DFT results

At the PBEsol level, a 6-atom Sn cluster on Pt(111) (lowest form found, unreacted with the surface) (remark: the same calculation in r2SCAN+rVV10 missed its lab check; a larger cell may hold a lower, longer shape) shows an energy gain per atom on clustering of isolated adatoms (positive if clustering is favourable) of -0.38 eV, a ΔE for detaching one adatom to infinite separation on the surface of -0.93 eV, a ΔE of fission into supported clusters of size 4 and 2 of -1.13 eV and a ΔE of fission into supported clusters of size 3 and 3 of -1.21 eV.

According to HSE06+D3(BJ)//r2SCAN+rVV10, a 2-atom Ni cluster on monolayer 1T-PtSe2 (lowest form found, unreacted with the surface) (remark: the same calculation in r2SCAN+rVV10 missed its lab check; rests on an intact structure that is metastable against reacting with the surface) has an energy gain per atom on clustering of isolated adatoms (positive if clustering is favourable) of 0.27 eV, a ΔE for detaching one adatom to infinite separation on the surface of 0.53 eV and a per-atom atomization energy of the supported cluster, to free atoms and the bare surface of 1.89 eV.

At the rev-vdW-DF2 level, a 4-atom Ag nanocluster on a single-layer 1T-SnS2 nanosheet (lowest-energy isomer identified, without surface reaction) (remark: the same calculation in r2SCAN+rVV10 missed its lab check) shows an energy gain per atom on clustering of isolated adatoms (positive if clustering is favourable) of 0.19 eV, a ΔE for detaching one adatom to infinite separation on the surface of 0.40 eV, an energy per metal atom referenced to the bulk phase of the metal of 0.87 eV, a per-atom atomization energy of the supported cluster, to free atoms and the bare surface of 1.89 eV and a ΔE of fission into supported clusters of size 2 and 2 of 1.46 eV.

At the PBEsol level, a 5-atom Ta cluster on α-cristobalite SiO2(101) with 2.4 OSiMe3 and 2.4 OH per nm² (lowest form found, unreacted with the surface) (remark: the same calculation in r2SCAN+rVV10 missed its lab check; an atom lies within the surface; may include a change of the surface itself; rests on an intact structure that is metastable against reacting with the surface) shows an energy gain per atom on clustering of isolated adatoms (positive if clustering is favourable) of 4.76 eV and a ΔE for detaching one adatom to infinite separation on the surface of 6.46 eV.

At the PBEsol level, a 2-atom Au cluster on Si(111), with one H on each top Si atom (lowest form found, including any reaction with the surface) (remark: the same calculation in r2SCAN+rVV10 missed its lab check; it reacts with the surface, and a lower structure may well be missing) shows an energy gain per atom on clustering of isolated adatoms (positive if clustering is favourable) of 0.95 eV.

At the PBEsol level, a 5-atom Sn cluster on 4H-SiC(0001), with one H on each top Si atom (lowest form found, unreacted with the surface) (remark: the same calculation in r2SCAN+rVV10 missed its lab check) shows an energy gain per atom on clustering of isolated adatoms (positive if clustering is favourable) of 2.25 eV, a ΔE for detaching one adatom to infinite separation on the surface of 3.04 eV and a ΔE of fission into supported clusters of size 3 and 2 of 4.43 eV.

At the HSE06+D3(BJ)//r2SCAN+rVV10 level, a 2-atom Nb cluster on hydroxylated monoclinic HfO2(-111), with 2.3 terminal OH and 2.3 bridging OH per nm² (lowest form found, unreacted with the surface) (remark: the same calculation in r2SCAN+rVV10 missed its lab check; rests on an intact structure that is metastable against reacting with the surface) shows an energy gain per atom on clustering of isolated adatoms (positive if clustering is favourable) of 0.97 eV, a ΔE for detaching one adatom to infinite separation on the surface of 1.93 eV and a per-atom atomization energy of the supported cluster, to free atoms and the bare surface of 3.76 eV.

According to PBEsol, a 6-atom Re cluster on the bare TaC(100) surface (lowest-energy isomer identified, without surface reaction) (remark: the same calculation in r2SCAN+rVV10 missed its lab check) has an energy gain per atom on clustering of isolated adatoms (positive if clustering is favourable) of 2.09 eV, a ΔE for detaching one adatom to infinite separation on the surface of 2.27 eV, an energy per metal atom referenced to the bulk phase of the metal of 1.63 eV, a per-atom atomization energy of the supported cluster, to free atoms and the bare surface of 7.15 eV, a ΔE of fission into supported clusters of size 4 and 2 of 2.24 eV and a ΔE of fission into supported clusters of size 3 and 3 of 3.75 eV.